When CdZn3O4 (P-43m, No. 215) is calculated with PBE+D3(BJ), the formation energy is -1.44 eV per atom.
We ran DFT (LDA) on ZrNi2Si2 (I4/mmm, No. 139) and found that its formation energy is -0.91 eV per atom.
We ran MACE-MPA-0 (machine-learned potential) on MgZnO2 (P-4m2, No. 115) and found that its formation energy is -2.17 eV per atom.
We ran PET-MAD-S 1.6 (machine-learned potential) on Al3P2As (Imm2) and found that its formation energy is -0.69 eV per atom.